DFT results

Rh2FeSn (I4/mmm, tetragonal); MACE-MPA-0 (a learned potential that was trained on PBE), at its own relaxed structure and not DFT's; formation energy: -0.31 eV atom⁻¹
alpha-InCl (P213); PBE0; formation energy: -0.89 eV atom⁻¹; vs lab value: formation enthalpy -0.965 eV/atom (298 K)